Compound	Space group	System	Functional	Remark	Result
rutile SnO2	P42/mnm	Ga on Sn's site next to Nb on Sn's site, charge +1, spin 1/2, about Cs symmetry, nucleus: Sn with 6 O at 2.06 to 2.07 Å, 4.67 Å from the atom with the most spin	PBEsol on HSE06 geometries	-	spin density integrated over the atom's Voronoi cell -0.001 electrons
zinc-blende boron nitride	-	pair made of a N vacancy defect and B-site Mg, ground-state configuration in each charge state	r²SCAN	not checked against measurements	relaxation volume (charge state +1, electron reservoir at the VBM) 7.7 Å3; relaxation volume (charge state +1, electron reservoir at the CBM) 8.2 Å3; dΔE_f/dε for (001) in-plane biaxial strain (positive in tension), q = +1, ε$_F$ = 0 at the VBM -296 meV/%; lowest slope of formation energy vs. tensile strain among defect orientations, uniaxial stress along [110], charge +1, Fermi level at the valence band maximum -187 meV/%; maximum strain derivative of the defect formation energy over orientations, uniaxial tension along [110], charge state +1, Fermi level at the VBM -111 meV/%
metallic silver (Ag)	Fm-3m	Cu on Ag's site at the coherent twin boundary on (111), vs. its position in the bulk host	RPBE on rescaled r²SCAN geometries (VASP)	not checked against measurements	segregation energy in a hexagonally stacked layer 0.0 Å from the fault centre 0.002 eV; segregation energy in a cubic-stacked layer 2.4 Å from the fault centre 0.002 eV
reaction Al(CH3CH(CH2)CH3)* + H* → Al* + CH3CH(CH3)CH3* on Al-terminated D023-ZrAl3(110)	-	-	RPBE//rev-vdW-DF2	-	E$_a$ relative to separately adsorbed reactants 1.77 eV
α-H elimination from adsorbed CpRu(CO)2(C2H5) to CpRu(CO)2(CHCH3)* + H* on Ru(10-15) precovered with 8.9 CO/nm²	-	1.69 nm² surface supercell	harmonic transition-state theory on rev-vdW-DF2	this method missed its lab check on clean surfaces' barriers; may be too fast, as any rise to the separated fragments isn't counted	log₁₀ of the forward rate constant k$_f$ (s⁻¹) at 200 °C 13.0; log₁₀ of the forward rate constant k$_f$ (s⁻¹) at 300 °C 13.0; log₁₀ of the forward rate constant k$_f$ (s⁻¹) at 400 °C 12.9
clean Cu$_2$O(111)	-	Cl atom (bonded to Cu of the surface) of reacted SiH2Cl2 (split into ClH2Si (on Cu and O) and Cl (on Cu)), at a coverage of 0.81/nm²	PBEsol ΔSCF on r²SCAN+rVV10 geometries	its lab check passed, but had no case like this; another termination may be more stable; the surface is metastable, as it has a lower form; includes a rearrangement of the slab; other products may be lower	BE(Cl 2p3/2) relative to E$_{vac}$ of the surface prior to adsorption (single-line experimental calibration) 203.44 eV
ruthenium monoaluminide (RuAl)	Pm-3m	Sb diffusion by exchange with a vacancy, starting from an Sb_Ru–V_Ru pair, whose minimum-energy arrangement puts Sb on the Al sublattice	r²SCAN	-	antimony Bader net charge in the minimum-energy state 0.11 e; magnetic moment of the antimony atom in the minimum-energy configuration 0 μB; ground-state relaxation volume 8.4 Å3; minimum Sb-Ru distance in the ground state 2.56 Å; minimum Sb-Al distance in the ground state 2.85 Å
a CuInP2S6-type monolayer of CuSbP2Se6	-	relaxed from a polar start, dipole pointing up	GGA-PBEsol	the same calculation in r2SCAN+rVV10 missed its lab check; another form is lower than the polar one	height of the mobile cation above the layer's middle 1.212 Å
amorphous In-Ga-Zn oxide (In:Ga:Zn = 3:2:1)	-	O atom (bonded to 1 In and 2 Ga at 1.79 to 2.04 Å), defect-free, quenched sample 7	r²SCAN with semicore states	such values missed their lab check; a learned potential made the glass	¹⁷O quadrupolar coupling constant C_Q 6.07 MHz
the reaction MoOF4* + H* → MoOF3* + HF* on Mo(110) precovered with 10.7 H per nm²	-	1.12 nm² cell	optB88-vdW//rev-vdW-DF2	the same calculation in rev-vdW-DF2 missed its lab check on clean surfaces' barriers; the barrier may be too high, as the path starts above the reactants' lowest state; the barrier may be too low, as DFT didn't follow the whole path	E$_a$ relative to separately adsorbed reactants 1.72 eV
Ni$_2$Al$_3$	P-3m1	dissolved Be, rich limits from the elemental reference phases or the onset of spontaneous vacancy formation, neglecting secondary compound phases	PBEsol on r²SCAN geometries	the same calculation in r2SCAN missed its lab check; this route is in doubt	equilibrium activation energy for diffusion by the Ni vacancy mechanism, relative to its most stable site (Ni-rich limit) 6.02 eV; equilibrium activation energy Q for diffusion via Al vacancies in the Ni-rich limit, measured from its lowest-energy site 3.06 eV; equilibrium activation energy Q for diffusion via Ni vacancies in the Al-rich limit, measured from its lowest-energy site 2.97 eV; equilibrium activation energy for diffusion by the Al vacancy mechanism, relative to its most stable site (Al-rich limit) 5.18 eV
single Ge adatom on clean InAs(110)	-	-	GGA-PBEsol	not checked against measurements	E$_{ad}$, free-atom reference (negative for exothermic adsorption) -2.916 eV
reactant adduct in the vapor-phase protolysis step Nb(CH$_3$)$_3$Cl$_2$ + N$_2$H$_4$ → Nb(NH$_2$NH)(CH$_3$)$_2$Cl$_2$ + CH$_4$	-	spin singlet	ωB97X-D3(BJ)	-	molar entropy at 298 K and 1 bar referenced to the isolated reactants -205.2 J/(mol K); sum of Hirshfeld atomic charges Σq over the fragment from reactant 1 -0.41 e
N vacancy near the Si$_3$N$_4$/polar-Al$_{0.25}$Ga$_{0.75}$N interfaces	-	1.4 Å inside Al$_{0.25}$Ga$_{0.75}$N from interface 1, where its (0001) metal face meets Si$_3$N$_4$	HISS	one site in one model; the same calculation in HSE06 missed its lab check	Fermi level position above the Al$_{0.25}$Ga$_{0.75}$N VBM where the stable charge state changes between +3 and +1 1.08 eV; Fermi level position above the Al$_{0.25}$Ga$_{0.75}$N VBM where the stable charge state changes between +1 and 0 3.81 eV; Fermi level position above the Al$_{0.25}$Ga$_{0.75}$N VBM where the stable charge state changes between 0 and -1 4.02 eV
indium monophosphide (InP)	-	pair made of a P antisite on the In site and P-site N, charge +1, spin 1/2, about C3v symmetry, nucleus: In with 4 P at 2.55 to 2.56 Å, 4.43 Å from the atom with the most spin, mean of 3 alike	r²SCAN on HSE06 geometries	this charge is never the stable one	spin density integrated over the atom's Voronoi cell -0.001 electrons
a-Ga-Zn-O (cation ratio Ga:Zn = 2:1)	-	Ga atom (with a share of the trapped electrons; neighbours O at 1.83, 1.86 and 1.91 Å; nearest metal Ga at 2.63 Å; 1.59 Å from the defect) at an O vacancy (charge 0; the missing O was bonded to 3 Ga; nearest metals Ga at 1.4 Å, Ga at 1.6 Å, Ga at 2.0 Å, Zn at 3.4 Å and Ga at 3.5 Å)	HSE06 on r²SCAN geometries	such values missed their lab check; a learned potential made the glass	⁷¹Ga QCC (C_Q) 14.8 MHz; quadrupole asymmetry parameter η 0.35
bare Ni(111)	-	ordered monolayer of the carboxylic acid C5H10O2 (R-COOH → RCOO* + ½ H2, R = butyl)	r²SCAN+rVV10 on rev-vdW-DF2 geometries	not checked against measurements; a small difference, which magnifies errors	reaction energy per additional molecule as coverage goes from 3.85 to 4.81 nm⁻² (negative if favourable) -1.4 eV; reaction energy per additional molecule as coverage goes from 4.81 to 5.50 nm⁻² (negative if favourable) -1.2 eV
GaAs(100)-(2×2), ending in As dimers with one H each	-	recoil ejection of H from the surface, outermost H atom with 1 H-As bond to the surface, recoil along the outward surface normal, 1.28 nm² cell, 0 K	r²SCAN molecular dynamics	not checked against measurements	minimum recoil kinetic energy needed to escape the surface 3.16 eV; threshold recoil energy normalized to the frozen-atom removal energy 1.02
beta-trisilicon tetranitride	P6$_3$/m	pair made of Si-site Ti and Si-site B, ground-state configuration in each charge state	DD-r²SCAN	not checked against measurements	(0/-1) thermodynamic transition level above the valence band edge 1.35 eV; pressure coefficient of the (0/-1) charge transition level with respect to the valence band edge -1 meV/GPa; d[E$_C$ − ε(0/-1)]/dP 15 meV/GPa
gallium monophosphide (GaP)	-	pair made of a P vacancy defect and Ga-site Cd, charge +2, atom: P with 3 Ga at 2.32 to 2.36 Å and 1 Cd at 2.45 Å, 2.4 Å from the defect	r²SCAN	-	net Bader charge on P in the ground state -0.79 e; defect-induced change in the Bader charge on phosphorus 0.01 e
alpha-aluminum(III) oxide	-	Ni in an interstitial position, zero net charge	HSE	-	d(Ni–O) for the 2 closest O atoms 1.83 Å; stretching force constant between nickel and each of its 2 nearest oxygen atoms 15.5 eV/Å²; minimum nickel–aluminum separation r$_{min}$ 2.15 Å; Ni–Al stretching force constant for the nearest Al atom 10.8 eV/Å²; separation between nickel and its 3rd closest neighbouring oxygen atom 2.20 Å; Ni–O stretching force constant for the 3rd nearest O atom 2.7 eV/Å²
amorphous form of Ga$_2$O$_3$	-	O atom (neighbours Ga at 1.84 Å (which has 4 O), Ga at 1.86 Å (4 O), Ga at 1.98 Å (3 O); 2.16 Å from the defect) at an O vacancy (charge 0; the missing O was bonded to 3 Ga; nearest metals Ga at 1.4 Å, Ga at 1.6 Å, Ga at 2.3 Å, Ga at 3.1 Å and Ga at 3.6 Å)	r²SCAN with a full core hole	such values missed their lab check; a learned potential made the glass	O K-edge onset energy relative to that of the same atom in the defect-free cell -0.34 eV; shift in the center of gravity of the O K-edge absorption relative to the same atom without the defect -0.24 eV
F-transfer step from adsorbed CF$_3$C(O)O to the Ir(100) surface, CF$_3$C(O)O* → CF$_2$C(O)O* + F*	-	-	RPBE//rev-vdW-DF2	-	barrier height from the adsorbed reactant to the transition state 1.63 eV
amorphous form of In$_2$O$_3$	-	O atom (bonded to 3 In; 3.57 Å from the defect) at an O vacancy holding two H (charge 0; as two H on metals; the missing O was bonded to 4 In; nearest metals In at 2.1 Å, In at 2.2 Å, In at 2.4 Å, In at 2.9 Å and In at 3.9 Å)	HSE06 on r²SCAN geometries	such values missed their lab check; a learned potential made the glass	¹⁷O quadrupolar coupling constant C_Q 5.79 MHz